With PBEsol on HSE06 geometries, we obtain for the Ge–vacancy pair (Ge_Si–V_Si) in Si-I (charge +1, spin 1/2, about Cs symmetry, nucleus: Si with 4 Si at 2.35 to 2.36 Å, 3.84 Å from the atom with the most spin) (remark: sensitive to the k-mesh) a Voronoi atomic spin population ρ of 0.035 electrons.